Simulation summary

DFT-r2SCAN predicts that yttrium gallium silicide (Y$_6$GaSi$_2$) (Immm) has a K$_0$ of 63 GPa. r2SCAN+U gives ZnCrF5 (C2/c) a K$_0$ of 64 GPa.